Calculated properties

According to PBE, orthorhombic GeS (Pnma) has a formation enthalpy of -0.27 eV atom⁻¹. As measured, it has a formation enthalpy of -69 kJ/mol (298 K). According to r²SCAN, AlTh2 (I4/mcm) has a formation enthalpy of -0.26 eV atom⁻¹. At the PBEsol level, MnU2O6 (Immm) shows a formation enthalpy of -2.75 eV atom⁻¹. At the PBE level, F12K4Mn3 (I4/mmm) shows a formation enthalpy of -2.64 eV atom⁻¹. According to r²SCAN, FeLi2O3 (C2) has a formation enthalpy of -1.89 eV atom⁻¹. At the HSE06+D3 level, Li4NbSe2Cl3 (R3m) shows a formation enthalpy of -1.76 eV atom⁻¹. According to r2SCAN+rVV10, Cu2KS4Ta (Ama2) has a formation enthalpy of -0.98 eV atom⁻¹. According to r²SCAN, Tl2Te (Immm) has a formation enthalpy of -0.28 eV atom⁻¹. As measured, Tl2Te (C2/c) has a formation enthalpy of -80.3 kJ/mol (298 K). According to r2SCAN+D4, BiIrSe3 (Pnma) has a formation enthalpy of -0.40 eV atom⁻¹. According to r2SCAN+rVV10, AsCr2O6Sb (R3) has a formation enthalpy of -1.93 eV atom⁻¹. According to r2SCAN+rVV10, TiNiAs (Pnma) has a formation enthalpy of -0.85 eV atom⁻¹. At the r2SCAN+D4 level, F3ITi (Cmcm) shows a formation enthalpy of -2.89 eV atom⁻¹. At the r2SCAN+rVV10 level, Rb2NaGdCl6 (Fm-3m) shows a formation enthalpy of -2.45 eV atom⁻¹. According to HSE06, FeCrF6 (R-3) has a formation enthalpy of -2.87 eV atom⁻¹. At the HSE06 level, MnMoN3Na (Cc) shows a formation enthalpy of -0.42 eV atom⁻¹. At the r2SCAN+rVV10 level, BBe2CsF2O3 (R32) shows a formation enthalpy of -3.08 eV atom⁻¹. At the r2SCAN+rVV10 level, Bi2CdS4 (Fd-3m) shows a formation enthalpy of -0.51 eV atom⁻¹. At the r²SCAN level, Fe2Sc2Mo2O13 (P312) shows a formation enthalpy of -2.29 eV atom⁻¹. At the r²SCAN level, CuF4Rb (Cmcm) shows a formation enthalpy of -2.16 eV atom⁻¹. According to r2SCAN+U, CoFe2O6Ru (R3) has a formation enthalpy of -1.45 eV atom⁻¹. According to HSE06, Ba2O6PbTi (Fm-3m) has a formation enthalpy of -2.45 eV atom⁻¹. According to r2SCAN+rVV10, TlSe-type In0.5Ga0.5Te (I4/mcm) has a formation enthalpy of -0.35 eV atom⁻¹. At the HSE06 level, CdF2 (P42/mnm) shows a formation enthalpy of -2.31 eV atom⁻¹. As measured, CdF2 (Fm-3m) has a formation enthalpy of -700.4 kJ/mol, or -2.42 eV/atom (298 K, fluorine bomb calorimetry). At the r²SCAN level, Al2CoNi (P4/mmm) shows a formation enthalpy of -0.62 eV atom⁻¹.